Simulation summary

DFT-HSE06 predicts that SrLa2Re4O12 [#146] (NSP calculation) has a formation energy of -2.1 eV/atom.

r2SCAN+rVV10 gives Mg3(BO3)N [#160] (NSP calculation) a formation energy of -2.3 eV/atom.

DFT-r2SCAN gives W5AuBi [#156] a formation energy of 0.0 eV/atom.

r2SCAN+U predicts that Fe3GeO6 [#8] has a formation energy of -1.7 eV/atom.

r2SCAN+rVV10 predicts that MgGeBi2 [P4/nmm] has a formation energy of 0.0 eV/atom.

DFT-r2SCAN predicts that K3LiGe2Si2 [#62] has a formation energy of -0.2 eV/atom.

DFT-r2SCAN gives CoPd5Te4 [#23] a formation energy of -0.3 eV/atom.

r2SCAN+U+rVV10 gives LaFeSnO5 [#15] a formation energy of -2.5 eV/atom.